r2SCAN+rVV10 predicts that the etch step *Ru + *O → RuO(g) (the Ru is an adatom, and takes O from the terrace) on (0001) surface of ruthenium carrying 1.0 O per nm² on the terrace (1.01 nm² cell) has an interatomic Ru-O distance in the activated complex (bond made by the reaction) of 2.25 angstrom, a Ru-O distance at the transition state, a bond that the reaction breaks, shorter of two of 2.04 angstrom, a Ru-O distance at the transition state, a bond that the reaction breaks, longer of two of 2.46 angstrom and a lower bound on the magnitude of the transition-state imaginary frequency of 211 1/cm.

r2SCAN+rVV10 predicts that the reaction Ru(tmm)(CO)3 → Ru(tmm)(CO)2* + CO (Ru(tmm)(CO)3 = tricarbonyl(trimethylenemethane)ruthenium) on a-Ta2O5 slab with 4.7 surface OH per nm² (1.27 nm² cell) (remark: one patch of a glass that a learned potential made; the slab has a lower form) has a Ru–O separation at the saddle point for the bond that forms of 2.64 angstrom, a d_TS(Ru–C) of the bond cleaved in the reaction of 2.66 angstrom and a lower limit of the transition-state imaginary frequency of 129 1/cm.

r2SCAN+rVV10 gives the reaction Ru(chd)(CO)3 → Ru(chd)(CO)2* + CO (Ru(chd)(CO)3 = tricarbonyl(1,3-cyclohexadiene)ruthenium) on a-Al2O3 slab with 7.2 surface OH per nm² (1.11 nm² cell) (remark: one patch of a glass that a learned potential made; other bonds change too; the slab has a lower form) a Ru–O separation at the saddle point for the bond that forms of 2.68 angstrom, a d_TS(Ru–C) of the bond cleaved in the reaction of 2.37 angstrom, a lower limit of the transition-state imaginary frequency of 101 1/cm and a zero-point vibrational energy (ZPVE) correction to the transition-state energy vs separated reactants of -0.02 eV.

r2SCAN+rVV10 predicts that the reaction Ru(C6H6)(chd) → Ru(C6H6)* + chd (with further changes of bonds; Ru(C6H6)(chd) = (benzene)(1,3-cyclohexadiene)ruthenium) on SiOCH, modeled as methylated amorphous SiO2 with 2.8 Si-CH3 and 1.4 OH per nm² (1.45 nm² cell) (remark: one patch of a glass that a learned potential made; other bonds change too; the slab may have a lower form) has a Ru–O separation at the saddle point for the bond that forms of 2.26 angstrom, a Ru-C interatomic distance at the TS geometry (min. of 4 bonds broken in the reaction) of 2.14 angstrom, a longest ruthenium–carbon distance in the transition state among the 4 such bonds broken in the reaction of 3.76 angstrom and a lower limit of the transition-state imaginary frequency of 1045 1/cm.

r2SCAN+rVV10 predicts that the reaction RuO4 → RuO3* + O* on bare tetragonal W2N(001), of the β-Mo2N type (1.46 nm² cell) (remark: other bonds change too; the saddle may be that of another motion; the slab has a lower form) has a d_TS(Ru–O) of the bond cleaved in the reaction of 3.77 angstrom, a lower limit of the transition-state imaginary frequency of 114 1/cm and a zero-point vibrational energy (ZPVE) correction to the transition-state energy vs separated reactants of -0.02 eV.

r2SCAN+rVV10 gives the reaction RuO4 → RuO3* + O* (dissociative adsorption) on bare Pt(111) facet (1.07 nm² cell) a d(Ru–O) at the TS (bond cleaved) of 2.06 angstrom and a lower bound on the TS imaginary frequency of 109 1/cm.